DFT (r2SCAN) predicts that an In atom (neighbours O at 2.12, 2.25, 2.26, 2.28 and 2.30 Å; H at 1.90 Å; nearest metal Ga at 2.99 Å; 1.9 Å from the defect) at interstitial H (charge -1; as H on metal; nearest metals In at 1.9 Å, In at 1.9 Å, Zn at 2.9 Å, Ga at 3.1 Å and Zn at 3.7 Å) in amorphous phase of InGaZnO$_4$ (270 K/ps quench) (remark: such values missed their lab check, which had only other elements; a learned potential made the glass; usually not the lowest form at this charge) has a QCC C_Q for In-115 of -238 MHz and an asymmetry parameter of the nuclear quadrupole interaction of 0.65. rev-vdW-DF2//r2SCAN+rVV10 predicts that the reaction GeH4(g) + H* → GeH3* + H2(g) (exchange with a surface group; the molecule's H atom bonds to the surface group's H atom, and the rest of the molecule stays on the surface) at a surface Ga atom on H-passivated GaN(0001) (H coverage of 3/4 monolayer, surface supercell of 1.05 nm²) (remark: not checked against measurements) has an activation energy from the adsorbed state of 1.35 eV, a ΔE‡ measured from the infinitely separated reactants of 0.77 eV and an energy barrier of the reverse surface reaction, from adsorbed products of 1.40 eV.